Simulation summary

| compound | symmetry | system | method | remark | result |
|---|---|---|---|---|---|
| wurtzite AlN | P63mc | Li on Al's site next to a vacancy of N, charge +2, spin 1/2, about Cs symmetry, nucleus: Li with 3 N at 1.86 to 2.20 Å, part of the defect, 2.2 Å from the atom with the most spin | PBEsol on HSE06 geometries | - | contact hyperfine coupling to the lithium-7 nucleus -8.56 MHz; anisotropic ⁷Li hyperfine constant b (A∥ = a + 2b) 2.31 MHz; CQ(⁷Li) 0.46 MHz; site spin magnetisation (Voronoi-cell integration) 0.030 electrons |
| alpha-quartz silica | P3221, no. 154 | nearest-neighbor Li_i–Ga_Si pair, charge -1, spin 1/2, about C1 symmetry, nucleus: Li with 4 O at 1.80 to 2.05 Å and 1 Si at 2.63 Å, part of the defect, 2.74 Å from the atom with the most spin | DFT-HSE06 | this charge is never the stable one | contact hyperfine coupling to the lithium-7 nucleus 1.70 MHz; anisotropic ⁷Li hyperfine constant b (A∥ = a + 2b) 0.89 MHz; CQ(⁷Li) -0.21 MHz; EFG asymmetry (Vxx − Vyy)/Vzz 0.53; site spin magnetisation (Voronoi-cell integration) 0.004 electrons |
| baddeleyite-type hafnium oxide | - | nearest-neighbor Li_i–Sr_Hf pair, charge 0, spin 1/2, about C1 symmetry, nucleus: Li with 4 O at 1.83 to 2.01 Å and 3 Hf at 2.57 to 2.76 Å, part of the defect, 2.79 Å from the atom with the most spin | PBEsol on HSE06 geometries | this charge is never the stable one | contact hyperfine coupling to the lithium-7 nucleus -1.52 MHz; anisotropic ⁷Li hyperfine constant b (A∥ = a + 2b) 1.49 MHz; CQ(⁷Li) -0.25 MHz; site spin magnetisation (Voronoi-cell integration) -0.003 electrons |